DFT results

| Formula | Symmetry | System | Theory | Remark | Result |
|---|---|---|---|---|---|
| Hf2ZrSnSe8 | P2/m, No. 10 | Se-site S (S_Se) (site 2 of 4), 1 out of 16 | HSE06+D3(BJ) | - | electronic density of states near the Fermi level (within about 0.4 eV) 0.079 states/eV per atom |
| Zr6TiC7 | C2/m, No. 12 | Zr-site Sc (Sc_Zr) (site 1 of 3), 1 out of 18 | r²SCAN | - | electronic density of states near the Fermi level (within about 0.4 eV) 0.159 states/eV per atom |
| V3Cr2Al2 | R-3m, No. 166 | neutral Al-on-vanadium antisite defect (Al_V) (next to 6 Al, 4 Cr and 4 V), 28-atom supercell | PBEsol | - | electronic density of states near the Fermi level (within about 0.4 eV) 0.880 states/eV per atom; spin polarization around the Fermi energy 2.13 %; net μ_spin per cell 5.519 μ_B; maximum site-projected spin moment 1.163 μ_B |
| TiMoFe | Imma, No. 74 | - | r²SCAN | - | electronic density of states near the Fermi level (within about 0.4 eV) 1.027 states/eV per atom |
| Ag8Ga | I4/mmm, No. 139 | neutral missing Ag atom (v_Ag) (next to 10 Ag and 2 Ga), 27-atom supercell | r²SCAN-L | - | electronic density of states near the Fermi level (within about 0.4 eV) 0.294 states/eV per atom |
| LiSr3Ru2O9 | P-3 | neutral H interstitial, 45-atom cell | r²SCAN-L | - | electronic density of states near the Fermi level (within about 0.4 eV) 0.588 states/eV per atom |
| Sr3Pt7Zn2 | C2/m, No. 12 | - | r²SCAN+SOC | - | electronic density of states near the Fermi level (within about 0.4 eV) 0.434 states/eV per atom |
| NiSi2 | Fm-3m | Ti substituting for Si, 1 in 16 | PBEsol | - | electronic density of states near the Fermi level (within about 0.4 eV) 0.320 states/eV per atom |
| Ni4AuIn | F-43m, No. 216 | Au-site Sn (Sn_Au), 1 out of 4 | r²SCAN+SOC | not the ground state; doubtful | electronic density of states near the Fermi level (within about 0.4 eV) 1.018 states/eV per atom |
| trinickel silicide | Pm-3m, No. 221 | Si-site Mo (Mo_Si), 1 out of 8 | r²SCAN+rVV10 | - | electronic density of states near the Fermi level (within about 0.4 eV) 0.576 states/eV per atom |
| HfCoGe | Pnma | - | PBEsol | - | electronic density of states near the Fermi level (within about 0.4 eV) 0.696 states/eV per atom |
| BaMg4Ge2Si | P4/mmm, No. 123 | neutral missing Ge atom (v_Ge), 32-atom supercell | LDA | - | electronic density of states near the Fermi level (within about 0.4 eV) 0.215 states/eV per atom |
| CoNi | P-3m1, No. 164 | neutral Ni-on-Co antisite defect (Ni_Co), 36-atom supercell | r²SCAN | - | electronic density of states near the Fermi level (within about 0.4 eV) 0.880 states/eV per atom; spin polarization around the Fermi energy -65.97 %; net μ_spin per cell 44.27 μ_B; maximum site-projected spin moment 1.925 μ_B |
| Hf2TiSe4Te2 | - | neutral missing Te atom (v_Te) (next to 1 Hf and 2 Ti) in a sheet, 27-atom supercell | HSE06 | - | electronic density of states near the Fermi level (within about 0.4 eV) 0.184 states/eV per atom |
| WVS4 | P-3m1, No. 164 | vanadium-site Sc (Sc_V), 1 out of 6 | r²SCAN+D3(BJ) | - | electronic density of states near the Fermi level (within about 0.4 eV) 0.174 states/eV per atom; spin polarization around the Fermi energy 13.18 %; net μ_spin per cell 4.142 μ_B; maximum site-projected spin moment 0.982 μ_B |
| HfSbSe4 | C2/m, No. 12 | - | HSE06+D3(BJ) | - | electronic density of states near the Fermi level (within about 0.4 eV) 0.240 states/eV per atom |
| Fe2Pd3Ni3 | Pmmm | neutral O interstitial, 32-atom cell | PBEsol | - | electronic density of states near the Fermi level (within about 0.4 eV) 0.924 states/eV per atom; spin polarization around the Fermi energy -58.26 %; net μ_spin per cell 37.07 μ_B; maximum site-projected spin moment 3.111 μ_B |
| Ca2Pt3Sn | R-3m, No. 166 | Pt-site Al (Al_Pt), 1 out of 12 | r²SCAN+rVV10 | - | electronic density of states near the Fermi level (within about 0.4 eV) 0.433 states/eV per atom |
| Ba3Ta2O7 | I4/mmm, No. 139 | Ta-site Nb (Nb_Ta), with 12.5% niobium | PBEsol | - | electronic density of states near the Fermi level (within about 0.4 eV) 0.246 states/eV per atom |
| Heusler MnFe2Si | - | Si-site Pt (Pt_Si), 1 out of 8 | vdW-DF-cx | - | electronic density of states near the Fermi level (within about 0.4 eV) 0.964 states/eV per atom; spin polarization around the Fermi energy 65.77 %; net μ_spin per cell 20.48 μ_B; maximum site-projected spin moment 2.347 μ_B |
| Cu9ZnGa2 | P4/mmm, No. 123 | - | HSE06 | - | electronic density of states near the Fermi level (within about 0.4 eV) 0.213 states/eV per atom |
| CrAu3 | I4/mmm | neutral Cr vacancy, 32-atom cell | HSE06 | - | electronic density of states near the Fermi level (within about 0.4 eV) 0.214 states/eV per atom; spin polarization around the Fermi energy -6.61 %; net μ_spin per cell 4.558 μ_B; maximum site-projected spin moment 4.106 μ_B |
| Ru2O5 | C2/c, No. 15 | O-site N (N_O) (site 3 of 3), 1 out of 20 | r²SCAN+D3(BJ) | - | electronic density of states near the Fermi level (within about 0.4 eV) 0.583 states/eV per atom |
| TiPt2Se3Te3 | P3m1 | Cl substituting for Te (site 3 of 3), 1 in 12 | r²SCAN+D3(BJ) | doubtful: the cells may be in different spin or electronic states, so their differences needn't come from the stated change | electronic density of states near the Fermi level (within about 0.4 eV) 0.359 states/eV per atom; spin polarization around the Fermi energy 31.34 %; net μ_spin per cell 1.43 μ_B; maximum site-projected spin moment 0.565 μ_B |